* tetragonal V5MoMn4 in P4/mmm, tetragonal: r²SCAN E_f -0.11 eV per atom